Computed values

Calculations on the band of the O-H stretch of hydrogen-bonded OH bonded to Si (the lower in wavenumber of 2 such; one mode per cell) at the reacting site after the step Ru(chd)(CO)3 → Ru(chd)(CO)2* + CO (chd = 1,3-cyclohexadiene) on α-cristobalite SiO<sub>2</sub>(101) surface with 4.9 single silanol groups per nm² (A<sub>cell</sub> = 1.6 nm²) with r2SCAN+rVV10 (remark: such values missed their lab check in r2SCAN+rVV10; the product may have lower forms) yield a harm. freq. of 3682 cm⁻¹ and a harmonic frequency with H replaced by D of 2682 cm⁻¹.